[HSE06] trirutile-type NiSb₂O₆: band strength A of the most intense infrared absorption with the HSE06 hybrid functional = 1926 km/mol per formula unit, total IR intensity per unit volume (HSE06) = 64.38 km/mol per Å³, relative contribution of the most intense peak to the total infrared intensity at the HSE06 level = 30 %, ω_max(Γ) in HSE06 without LO-TO splitting = 816 cm^-1
[HSE06] Ba3TiRuO6 (R-3c): band strength A of the most intense infrared absorption with the HSE06 hybrid functional = 2215 km/mol per formula unit, total IR intensity per unit volume (HSE06) = 54.85 km/mol per Å³, relative contribution of the most intense peak to the total infrared intensity at the HSE06 level = 25 %, ω_max(Γ) in HSE06 without LO-TO splitting = 613 cm^-1
[HSE06] orthorhombic In₃Ga₄Sb₃Te₆ (F222, No. 22): band strength A of the most intense infrared absorption with the HSE06 hybrid functional = 315 km/mol per formula unit, total IR intensity per unit volume (HSE06) = 4.19 km/mol per Å³, relative contribution of the most intense peak to the total infrared intensity at the HSE06 level = 14 %, ω_max(Γ) in HSE06 without LO-TO splitting = 232 cm^-1